DFT results

CaTaO2N (Pnma) by PBE -> formation energy from the elements -2.3 eV/atom